First-principles data

HSE gives a (110)-oriented orthorhombic V₂HfP surface in Cmcm, no. 63 (12.6 Å thick film) a D(E) averaged from about 0.2 eV below to about 0.2 eV above E_F of 0.412 states/eV per atom.

BEEF-vdW gives CrPtNi3 in C2/m a D(E) averaged from about 0.2 eV below to about 0.2 eV above E_F of 1.546 states/eV per atom.

GGA-PBEsol gives a (001)-oriented orthorhombic NiCoFe surface in Pnma, no. 62 (3.7 Å thick film) a D(E) averaged from about 0.2 eV below to about 0.2 eV above E_F of 1.414 states/eV per atom, a DOS spin polarization near E_F of -78.97 % and a maximum atom-resolved spin moment of 2.981 μ_B.

GGA-PBEsol predicts that a (100)-oriented tetragonal Cu₈Fe surface in I4/mmm, no. 139 (7.6 Å thick film) (remark: not the ground state) has a D(E) averaged from about 0.2 eV below to about 0.2 eV above E_F of 0.745 states/eV per atom and a maximum atom-resolved spin moment of 2.733 μ_B.

WC gives a (11-20) film of Rh2CoAl (about 8 Å thick, with Pt for the outermost Al) a D(E) averaged from about 0.2 eV below to about 0.2 eV above E_F of 1.326 states/eV per atom, a DOS spin polarization near E_F of -17.88 % and a maximum atom-resolved spin moment of 1.743 μ_B.

GGA-PBEsol predicts that a (112̄0)-oriented trigonal Hf₂S surface in P3̄m1, no. 164 (6.8 Å thick film) has a D(E) averaged from about 0.2 eV below to about 0.2 eV above E_F of 0.803 states/eV per atom.

rev-vdW-DF2 predicts that a sheet of monoclinic HfSTe in Pm, no. 6 (2-layer stack) has a D(E) averaged from about 0.2 eV below to about 0.2 eV above E_F of 0.144 states/eV per atom.

HSE12s predicts that the (101) surface of ZrNb4Mn5 in P4/mmm (11.9 Å film) has a D(E) averaged from about 0.2 eV below to about 0.2 eV above E_F of 0.499 states/eV per atom, a DOS spin polarization near E_F of -5.58 % and a maximum atom-resolved spin moment of 4.352 μ_B.

vdW-DF-cx gives a (001)-oriented tetragonal Sc₂As surface in P4/nmm, no. 129 (7.4 Å thick film) a D(E) averaged from about 0.2 eV below to about 0.2 eV above E_F of 0.984 states/eV per atom.

GGA-PBEsol gives a (110)-oriented tetragonal PdCoFeMn surface in P4mm, no. 99 (7.7 Å thick film) a D(E) averaged from about 0.2 eV below to about 0.2 eV above E_F of 1.005 states/eV per atom, a DOS spin polarization near E_F of -14.13 % and a maximum atom-resolved spin moment of 3.900 μ_B.

N12 gives the (110) surface of Rh5CoAl4 in P4/mmm (6.3 Å film) a D(E) averaged from about 0.2 eV below to about 0.2 eV above E_F of 0.721 states/eV per atom, a DOS spin polarization near E_F of -25.85 % and a maximum atom-resolved spin moment of 1.956 μ_B.

HSE gives Mg2YAg in F-43m a D(E) averaged from about 0.2 eV below to about 0.2 eV above E_F of 0.469 states/eV per atom and an average band velocity magnitude at E_F of 5.326 10⁵ m/s.